DFT results

- Sr2Ni4Mg3Zn3 (space group #65): DFT (r2SCAN) formation energy from the elements -0.1 eV/atom